With ωB97X-D3(BJ), we obtain for the gas-phase ligand exchange Co(CH2CHCH2)(CO)3 + AlI3 → CoI(CO)3 + Al(CH2CHCH2)I2 a Co-I distance (new bond, first product) of 2.45 angstrom, a Mayer bond order (MBO) of the newly formed Co–I bond in the first product of 1.01, a Hirshfeld atomic charge of cobalt in product 1 of 0.02 e, a length of the new aluminum–carbon bond in the second reaction product of 1.95 angstrom, a Mayer bond index for the Al-C bond formed in the second product of 1.57 and a q_Hirshfeld(Al) in product 2 of 0.38 e.